DFT results

r²SCAN + one-dimensional multiphonon theory with HSE06 coupling run on monoclinic HfO2 in No. 14, palladium-on-hafnium substitution, spin state with total moment 0 μB for defect charge 0 and 1 μB for defect charge -1 (remark: the host also self-traps holes; other routes probably dominate; depends on where the coupling is taken; such values missed their lab check badly, and real capture can be far faster) finished: direct multiphonon capture cross-section at 300 K (hole capture at charge -1) = 2.1e-18 cm²